Calculated properties

PBEsol run on ordered InP0.6As0.4 in #160 finished: length of lattice vector a = 4.216 angstrom, unit-cell edge length c = 51.65 angstrom, theoretical density = 5.117 g/cm³, ⟨d_NN⟩ = 2.568 angstrom, shortest interatomic contact = 2.547 angstrom
PBEsol run on NiZnAl4 in I422, Cd substituting for Zn, 1 in 4 finished: length of lattice vector a = 6.089 angstrom, unit-cell edge length c = 4.842 angstrom, average distance from the dopant site to its 10 nearest neighbors = 2.633 angstrom, volume change per atom = 2.704 %
r2SCAN run on sodium orthovanadate (Na3VO4) in #121, Ti_V defect, 1 in 4 finished: length of lattice vector a = 5.009 angstrom, unit-cell edge length c = 9.517 angstrom, average distance from the dopant site to its 4 nearest neighbors = 1.815 angstrom, volume change per atom = 1.372 %
PBEsol run on vanadium monoselenide (VSe) in #194 finished: length of lattice vector a = 3.651 angstrom, unit-cell edge length c = 5.761 angstrom, theoretical density = 6.488 g/cm³, ⟨d_NN⟩ = 2.553 angstrom, shortest interatomic contact = 2.553 angstrom; vs measured: a = 3.58, c = 5.98 Å (NiAs type, composition may deviate from nominal)
PBEsol run on CSi7 in #146 finished: length of lattice vector a = 8.759 angstrom, unit-cell edge length c = 5.636 angstrom
PBEsol run on Gd2O2Se in P-3m1, F substituting for O, 25% F finished: length of lattice vector a = 3.892 angstrom, unit-cell edge length c = 6.792 angstrom, average distance from the dopant site to its 4 nearest neighbors = 2.343 angstrom, volume change per atom = 1.808 %
r2SCAN run on PdPt2TiSi4 in #6, Sb_Si defect (site 1 of 4), 12.5% Sb finished: length of lattice vector a = 5.629 angstrom, b-axis length = 3.594 angstrom, unit-cell edge length c = 6.284 angstrom, average distance from the dopant site to its 8 nearest neighbors = 2.745 angstrom, volume change per atom = 4.430 %
PBEsol run on titanium trialuminide (TiAl3) in #12 finished: length of lattice vector a = 9.531 angstrom, b-axis length = 2.850 angstrom, unit-cell edge length c = 9.615 angstrom
PBEsol run on hcp Cd in P63/mmc, Au substituting for Cd, 1 in 36 finished: length of lattice vector a = 2.924 angstrom, unit-cell edge length c = 5.616 angstrom, average distance from the dopant site to its 12 nearest neighbors = 3.042 angstrom, volume change per atom = -1.100 %
PBE+D3(BJ) run on PdTeSe in #156, P_Se defect (site 1 of 3), 1 in 12 finished: length of lattice vector a = 3.905 angstrom, unit-cell edge length c = 14.55 angstrom, average distance from the dopant site to its 3 nearest neighbors = 2.472 angstrom, volume change per atom = -0.904 %
PBEsol run on β-tin nitride finished: length of lattice vector a = 8.851 angstrom, unit-cell edge length c = 3.443 angstrom
PBEsol run on Cd4SeTe3 in R3m, Al substituting for Cd (site 3 of 4), 1 in 16 finished: length of lattice vector a = 4.527 angstrom, unit-cell edge length c = 44.06 angstrom, average distance from the dopant site to its 4 nearest neighbors = 2.560 angstrom, volume change per atom = -0.267 %